Calculated properties

compound	symmetry	theory	birefringence at 589 nm, if that lies below the direct gap	refractive index at 589 nm, if that lies below the direct gap
SnWO3F2	P1, #1	r2SCAN with independent particles and HSE06's gap, at 589 nm	0.162	2.10
cubic perovskite CsSnF3	-	r2SCAN with independent particles and HSE06's gap, at 589 nm	0.000	2.02
TiO(SO4)	Pnma, #62	r2SCAN with independent particles and HSE06's gap, at 589 nm	0.161	1.92
thoreaulite (SnTa2O6)	-	r2SCAN+rVV10 with independent particles and HSE06's gap, at 589 nm	0.188	2.43